First-principles data

## zirconium mononitride (Fm3̄m), stretched along [100] with all other stress components relaxed to a constant 4 GPa hydrostatic pressure, stress and strain in excess of their hydrostatic values
r2SCAN results
transverse strain along [010] at 1% tensile strain: -0.2 %
transverse strain along [010] at 2.5% tensile strain: -0.4 %
transverse strain along [010] at 5% tensile strain: -0.8 %
transverse strain along [010] at 7.5% tensile strain: -1.1 %

## the aqueous cleavage of the Si-C bond of SiF3-CH2F (a cluster model of a low-k film, as made or after a plasma) by F⁻, 3 further explicit waters, etchant at 1 mol/L, associative path
ωB97M-V/SMD//B3LYP-D4 results
remark: this method missed its lab check
Gibbs free energy barrier at 25 °C (largest rise from the reactants or any preceding minimum): 119.6 kJ mol⁻¹
log10(k_Eyring/s⁻¹) per bond at 25 °C with 1 mol/L etchant: -8.2
log k2 (Eyring, per bond, k2 in M⁻¹ s⁻¹, 25 °C, infinite dilution): -1.8